Calculated properties

[r2SCAN+rVV10] a free-standing (100) film of 6 cation layers cut from polar orthorhombic (Pca21) ZrO2, polar axis c, 1×2 cell, bare, doped with 1 Nb for Zr and 1 N for O per 51 Å² cell, dopants in the outermost cation layer (remark: this method missed its lab check; the doped film is only metastable with the dopants in the middle): E_seg (vs. film center, < 0 favorable) = -0.699 eV per Nb
[PBEsol on r2SCAN+rVV10 geometries] substrate-free HfO2 film with a thickness of 6 cation layers, cut parallel to the (001) plane of the polar Pca21 crystal, polarization along c, 1×2 cell, OH⁻-capped positive face and H⁺-capped negative face with 2 of each per cell, 1 Nb replacing Hf and 1 N replacing O per 52 Å² cell, dopants in the outermost cation layer of the H⁺-capped face (remark: the same calculation in r2SCAN+rVV10 missed its lab check): E_seg (vs. film center, < 0 favorable) = -1.235 eV per Nb